First-principles data

AlAg2Cu2 (I4/mmm, #139) by PBEsol → formation energy -0.08 eV/atom
GaAgNiLa (R3m, #160) by PBEsol → formation energy -0.36 eV/atom
Re2PbO6 (P-31m, #162) by r2SCAN (remark: doubtful) → formation energy -1.51 eV/atom
Co3La2Ge (R-3m, #166) by PET-OMat-S (machine-learned potential) → formation energy -0.25 eV/atom
Ta3Mo5 (P4/mmm) by mBEEF → formation energy -0.19 eV/atom
AgCuBeGeTe4 (I-4, #82) by HSE06 → formation energy -0.21 eV/atom
BaNiZnBr6 (P312) by LDA → formation energy -1.34 eV/atom
Ga3InN4 (R3m, #160) by PBEsol+D3(BJ) (remark: doubtful: it includes the strain energy of another functional's geometry) → formation energy -0.47 eV/atom
TaRb2Cl6 (Fm-3m, #225) by HSE06 (remark: doubtful: it includes the strain energy of another functional's geometry) → formation energy -1.72 eV/atom; vs expt.: TaRb2Cl6 (phase not stated): formation enthalpy = -1669 kJ/mol (single crystal, 298 K)
SiN (Pnnm, #58) by PBEsol → formation energy -0.94 eV/atom
Al3InN2As2 (Cm, #8) by MACE-MPA-0 (machine-learned potential) → formation energy -0.50 eV/atom
Ca3Y2ScPt6 (C2) by r2SCAN+SOC → formation energy -1.07 eV/atom
MgBa4Se5 (R-3m, #166) by LDA → formation energy -2.00 eV/atom
Pb2SiGe3 (P3m1) by MS0 → formation energy 0.29 eV/atom
TlY2RbTe4 (P-6m2, #187) by vdW-DF-C09 (remark: doubtful: it includes the strain energy of another functional's geometry) → formation energy -1.29 eV/atom
RuMo2TiN4 (P-3m1, #164) by LDA (remark: doubtful: it includes the strain energy of another functional's geometry) → formation energy -1.07 eV/atom
Cu2SnSTeSe (P21) by r2SCAN → formation energy -0.28 eV/atom
ZrNbW2Ge2 (P4mm) by PET-OMAD-S (machine-learned potential) → formation energy -0.36 eV/atom
ZrSe (P63/mmc, #194) by SevenNet-0 (machine-learned potential) → formation energy -1.20 eV/atom
MgRbTeI (P3m1, #156) by PBEsol → formation energy -1.15 eV/atom
Cu2HfSc2 (P-3m1, #164) by HSE06 → formation energy 0.02 eV/atom
ReSTe (P-6m2, #187) by HSE06 (remark: doubtful: it includes the strain energy of another functional's geometry) → formation energy 0.02 eV/atom
Ga2Se2S3 (C2/m, #12) by LDA → formation energy -0.44 eV/atom
Lu6TeO12 (R-3, #148) by SevenNet-l3i5 (machine-learned potential) → formation energy -3.21 eV/atom